tetragonal ordered TaW0.5Mo0.5 (P4/mmm, no. 123) / WC / electronic density of states near the Fermi level (within about 0.2 eV): 0.704 states/eV per atom / mean Fermi speed: 6.505 10⁵ m/s
Fe2CoPdNi2, (100) film, about 11 Å thick (on the ordered crystal's own axes), with Au for the outermost Ni / HSE12s / electronic density of states near the Fermi level (within about 0.2 eV): 0.301 states/eV per atom / spin polarization near E_F: -21.52 % / largest on-site spin moment: 3.459 μB
monoclinic lanthanum vanadate, P_O (site 2 of 4), 1 out of 16 / r2SCAN / energy of substitution: 6.4 eV
orthorhombic BeTe2Zn (Pmc21, no. 26) / PBEsol / ε_s: 10